Crystal  Symmetry  Case  Method  Remark  Result
D022 Pd₃Ta  I4/mmm  r2SCAN structure  HSE06 + Boltzmann transport with a constant mean free path  the same calculation in r2SCAN missed its lab check  Hall carrier density at 295 K from the absolute value of the average Hall coefficient 3.13 ×10²² cm⁻³; 295 K Hall mobility per nm of MFP 1.32 cm²/(V s)
non-crystalline In–Ga–Zn oxide with [In]:[Ga]:[Zn] = 2:2:1  -  In atom (bonded to 5 O at 2.05 to 2.43 Å), defect-free, quenched sample 7  HSE06 on r2SCAN geometries  such values missed their lab check, which had only other elements; a learned potential made the glass  ¹¹⁵In quadrupole coupling C_Q (eQV_zz/h) 272 MHz
Kr + Pd system (two neutral atoms in free space)  -  lowest electronic state found, relative to the separate atoms  scalar-relativistic Hartree-Fock  not checked against measurements  interaction energy ΔE_int at 0.7 Å 815.8 eV; interaction energy ΔE_int at 0.8 Å 505.6 eV; interaction energy ΔE_int at 0.9 Å 310.9 eV; interaction energy ΔE_int at 1 Å 191.5 eV; interaction energy ΔE_int at 1.1 Å 120.2 eV; interaction energy ΔE_int at 1.2 Å 77.02 eV
Si(100)-(2×1), with one Cl on each dimer atom  -  etch step Cl2(g) → Cl (near the surface, with no covalent bond to it) + Cl (on a further Si), with none of the surface's bonds parted (the first reaction of Cl2 near the Si-Ge back bond of (*Ge)SiCl3; once the site has reacted with 2 Cl2; Ge in place of two of the site's Si neighbours), 1.18 nm² cell  r2SCAN+rVV10  includes the strain of a crowded layer  Cl···Cl separation in the transition state, a bond that is broken 2.59 Å; lower bound on the imaginary frequency of the transition state 111 cm-1